Formula	Symmetry	Case	Functional	Work function φ [eV]
Zr3Se2	I4/mmm	(100) surface, 5.5 Å film	r2SCAN meta-GGA	3.61